Calculations on H3La2O2Pt (C2/m) with DFT-r2SCAN yield an average volume per atom of 13.8 Å3/atom.
Calculations on As2BaPt2Sr (P63/mmc) with DFT-r2SCAN yield a crystal density of 8.52 g/cm³, an energy above the convex hull of competing phases of 12 meV per atom, a crystal binding energy relative to isolated atoms of 4.63 eV per atom and an electronic density of states at the Fermi level N(EF) of 0.50 per eV per atom.
With r2SCAN+rVV10, we obtain for Cs2PtS2 (Immm) a magnetization M of 0.00 μ_B/atom.
When AgO (P21/c) is measured, the formation enthalpy is -0.0629 eV/atom (298 K). Calculations on AgO (P21/c) with DFT-r2SCAN yield a ΔEf of -0.16 eV per atom.
Calculations on Bi2BrNdO4 (P4/mmm) with DFT-PBE yield a crystal density of 7.83 g/cm³ and an energy above the convex hull of competing phases of -69 meV per atom.
Calculations on La2Rh (Pnma) with DFT-PBE yield an average volume per atom of 28.6 Å3/atom.
Calculations on CsCu3O4 (P4/mmm) with r2SCAN+rVV10 yield a magnetization M of 0.00 μ_B/atom.
Calculations on I4PtRa3 (P63/m) with r2SCAN+rVV10 yield a first-step mass loss due to I release of 9.2 %.
Calculations on AcCl6La (P-3) with DFT-HSE06 yield a computed smallest direct gap of 5.99 eV.
With DFT-r2SCAN, we obtain for a (01-11)-oriented Al2Ni2Zn surface (P-3m1) (no spin) an E_surf of 1.74 J m-2.
Calculations on CaTm4C2O3 (R-3m) with DFT-r2SCAN yield an average volume per atom of 14.3 Å3/atom.
With DFT-r2SCAN, we obtain for CuGeMn (F-43m) a site magnetic moment (max.) of 3.92 Bohr magnetons, a magnetization of 1.00 T, an absolute DOS spin polarization at EF of 57 % and an energy of the lowest non-ferromagnetic order relative to the ferromagnetic state of 132 meV per magnetic atom.
Calculations on MgCrO4 (Cmcm) with DFT-HSE06 yield a computed smallest direct gap of 3.87 eV.
Calculations on AsPtU (P63/mmc) with the Hubbard-I limit (on PBEsol, with multiplets scaled as the lanthanides' are) yield a Hubbard-I f-ion valence of 4 and an energy cost of promoting an electron from the occupied bands into the f states within Hubbard-I of 0.0 eV.
Calculations on AgBaErS3 (C2/m) with DFT-r2SCAN yield a crystal density of 5.77 g/cm³ and an energy above the convex hull of competing phases of 11 meV per atom.
Calculations on Br6Cs2KSc (Fm-3m) with r2SCAN+rVV10 yield a magnetization M of 0.00 μ_B/atom.